Computed values

| formula | space group | theory | remark | result |
|---|---|---|---|---|
| Na2PdF3Br | Amm2 | DFT (r2SCAN) | without LO-TO splitting | highest-frequency Γ mode without LO–TO splitting 521 cm^-1 |
| cubic HfRuAl2 | F-43m, cubic | DFT (PBEsol) | - | atomic volume 15.4 A^3/atom |